First-principles data

formula; system; functional; result
gaseous TiCl3(dmp); name: trichloro(3-dimethylaminopropyl)titanium; ωB97M-V//ωB97X-D3(BJ); change in the anion's energy on relaxing from the neutral's geometry -0.48 eV
gaseous W(CO)5(PH3); name: pentacarbonyl(phosphine)tungsten; ωB97M-V//ωB97X-D3(BJ); change in the anion's energy on relaxing from the neutral's geometry (the anion is in loosely held pieces) -0.30 eV
gaseous NiF(iPr-amd); name: (N,N'-diisopropylacetamidinato)fluoronickel; ωB97M-V//ωB97X-D3(BJ); change in the anion's energy on relaxing from the neutral's geometry -0.22 eV